Calculated properties

PBEsol predicts that Co₂Ni (I4/mmm, tetragonal) has a formation energy from the elements of 0.01 eV per atom.

PBEsol predicts that YSnSbO6 (P-31m) has a formation energy from the elements of -2.22 eV per atom.